First-principles data

r2SCAN+rVV10 gives the etch step (*Si)2(*SiH)SiF + HF(g) + NH3(g) → (*Si)(*SiH)SiF2 + *SiH + NH3(g) (HF breaking the Si-Si back bond, with NH3 as the proton's relay) on Si(100)(2×1)-H, one H atop each dimer atom (1.18 nm² cell) a ZPVE correction to the activation barrier from the adsorbed state of -0.09 eV, a ΔZPE of the transition state relative to the separated reactants of 0.06 eV, a zero-point correction to the joint adsorption energy of both molecules before they react of 0.15 eV and a change in zero-point energy from the separated reactants to the separated products of 0.02 eV.